DFT results

formula; symmetry; theory; bulk modulus [GPa]
scheelite-type CaZnF4; -; r²SCAN; 78
BaHf(BO3)2; R-3c; r²SCAN; 100